Calculated properties

With HSE06 hybrid DFT, we obtain for monoclinic Y$_{4}$PAsBiSb [P2/m, no. 10] a ΔE$_{f}$ of -1.52 eV per atom.
Calculations on triclinic InAuTe$_{2}$ [P1, no. 1] with CAM-B3LYP (remark: doubtful: the step to a band edge, which was taken from another method's bands, may not hold here) yield a calculated electronic band gap of 3.26 eV.